DFT results

* gas-phase reaction Hf(vinyl)4 → Hf(vinyl)3 + vinyl: r2SCAN-D4//PBE0-D3(BJ) (remark: not checked against measurements) bond dissociation enthalpy (BDE) at 298 K 325.4 kJ mol⁻¹
* gas-phase reaction BMe2(Me-amd) → BMe2 + Me-amd, Me-amd: N,N'-dimethylacetamidinato: PBE0-D3(BJ) (remark: not checked against measurements) bond dissociation enthalpy (BDE) at 298 K 488.7 kJ mol⁻¹, entropy change of the reaction at 298 K and 1 bar 198 J/(mol K)
* gas-phase reaction SiH3(OSiMe3) → SiH3 + OSiMe3: CCSD(T)//PBE0-D3(BJ) (remark: not checked against measurements) bond dissociation enthalpy (BDE) at 298 K 539.4 kJ mol⁻¹
* the gas-phase reaction Mn(nacnac)2 → Mn(nacnac) + nacnac, nacnac: N,N'-dimethyl-2,4-pentanediiminato: ωB97M-V//PBE0-D3(BJ) (remark: not checked against measurements) bond dissociation enthalpy (BDE) at 298 K 417.2 kJ mol⁻¹, Gibbs free energy change of the reaction at 298 K and 1 bar 356 kJ mol⁻¹, Gibbs free energy change of the reaction at 500 K and 1 bar 311 kJ mol⁻¹, Gibbs free energy change of the reaction at 700 K and 1 bar 267 kJ mol⁻¹
* gas-phase reaction Sn(OEt)4 → Sn(OEt)3 + OEt: ωB97M-V//PBE0-D3(BJ) (remark: not checked against measurements) bond dissociation enthalpy (BDE) at 298 K 312.7 kJ mol⁻¹, Gibbs free energy change of the reaction at 298 K and 1 bar 248 kJ mol⁻¹, Gibbs free energy change of the reaction at 500 K and 1 bar 201 kJ mol⁻¹, Gibbs free energy change of the reaction at 700 K and 1 bar 154 kJ mol⁻¹
* gas-phase reaction PH2(SMe) → PH2 + SMe: ωB97M-V//PBE0-D3(BJ) (remark: not checked against measurements) bond dissociation enthalpy (BDE) at 298 K 271.0 kJ mol⁻¹, Gibbs free energy change of the reaction at 298 K and 1 bar 224 kJ mol⁻¹, Gibbs free energy change of the reaction at 500 K and 1 bar 192 kJ mol⁻¹, Gibbs free energy change of the reaction at 700 K and 1 bar 161 kJ mol⁻¹
* gas-phase reaction Fe(dmap)2 → Fe(dmap) + dmap, dmap: 1-dimethylamino-2-propoxo: PBE0-D3(BJ) (remark: not checked against measurements; the functionals disagree widely; a ground state's spin is unsure) bond dissociation enthalpy (BDE) at 298 K 434.1 kJ mol⁻¹, entropy change of the reaction at 298 K and 1 bar 216 J/(mol K)
* the gas-phase reaction B(NMe2)(OiPr)2 → B(NMe2)(OiPr) + OiPr: PBE0-D3(BJ) (remark: not checked against measurements) bond dissociation enthalpy (BDE) at 298 K 511.0 kJ mol⁻¹, entropy change of the reaction at 298 K and 1 bar 213 J/(mol K)
* gas-phase reaction HfCl3(NHMe) → HfCl3 + NHMe: r2SCAN-D4//PBE0-D3(BJ) (remark: not checked against measurements) bond dissociation enthalpy (BDE) at 298 K 402.5 kJ mol⁻¹
* gas-phase reaction SeMe(hmds) → SeMe + hmds, hmds: bis(trimethylsilyl)amido: ωB97M(2)//PBE0-D3(BJ) (remark: not checked against measurements) bond dissociation enthalpy (BDE) at 298 K 271.0 kJ mol⁻¹
* gas-phase reaction ScCp2Br → ScCp2 + Br: r2SCAN-D4//PBE0-D3(BJ) (remark: not checked against measurements) bond dissociation enthalpy (BDE) at 298 K 428.7 kJ mol⁻¹
* gas-phase reaction Fe(allyl)2 → Fe(allyl) + allyl: r2SCAN-D4//PBE0-D3(BJ) (remark: not checked against measurements; a ground state's spin is unsure) bond dissociation enthalpy (BDE) at 298 K 344.3 kJ mol⁻¹
* gas-phase reaction Ir(acac)(CO)2 → Ir(CO)2 + acac, acac: acetylacetonato: ωB97M(2)//PBE0-D3(BJ) (remark: not checked against measurements; spin-orbit coupling is treated only roughly) bond dissociation enthalpy (BDE) at 298 K 456.2 kJ mol⁻¹
* the gas-phase reaction NHI2 → NHI + I: r2SCAN-D4//PBE0-D3(BJ) (remark: not checked against measurements) bond dissociation enthalpy (BDE) at 298 K 117.3 kJ mol⁻¹
* the gas-phase reaction GeCl4(thf) → GeCl4 + THF, thf: tetrahydrofuran: r2SCAN-D4//PBE0-D3(BJ) (remark: not checked against measurements; a ligand is only loosely held) bond dissociation enthalpy (BDE) at 298 K 14.3 kJ mol⁻¹
* gas-phase reaction SeCl(NiPr2) → SeCl + NiPr2: ωB97M(2)//PBE0-D3(BJ) (remark: not checked against measurements) bond dissociation enthalpy (BDE) at 298 K 237.9 kJ mol⁻¹